BiSbTe3 (No. 10) | PBE+D3(BJ) | E_f -0.17 eV/atom
InSc3N4 (No. 215) | GGA-PBEsol | computed E_gap 2.09 eV
monoclinic gallium(III) sulfide(0 1 0), 12.8 Å slab | GGA-PBEsol | E_surf 0.52 J/m2
zinc-blende cadmium telluride(1 1 0), 4.7 Å slab | GGA-PBE | conduction band minimum below the vacuum level 3.46 eV; vs experimental value: CdTe (F-43m): electron affinity = 4.28 eV (p-type)